DFT results

crystal, space group, functional, maximum sphere-projected spin moment [μB]
monoclinic CoBr2·6H2O, "C2/m, monoclinic", r2SCAN+U+rVV10, 2.61